With r2SCAN+U, we obtain for GdCrTeO6 in P-31c a calculated bandgap of 3.22 eV.
With r²SCAN, we obtain for SrTiO3 in P4mm an average ion-clamped dielectric constant of 5.53. When SrTiO3 (Pm-3m) is measured, the electronic permittivity is 6.1 (from refractive index squared).